First-principles data

At the scalar-relativistic MP2 level, an isolated neutral N–Rh atom pair (state: lowest found, energy reference: free atoms) (remark: not checked against measurements; far from CCSD(T), as second order isn't enough) shows an interaction energy at a separation of 1.3 Å of -1.234 eV, an interaction energy at a separation of 1.4 Å of -4.240 eV and an interaction energy at a separation of 1.5 Å of -5.665 eV.